DFT results

| crystal | space group | functional | result |
|---|---|---|---|
| NNaSn | P63mc | DFT-HSE06 | calculated direct gap Eg^dir 2.25 eV |
| InN6Re3 | P63/mcm | DFT-r2SCAN | formation enthalpy -0.15 eV per atom |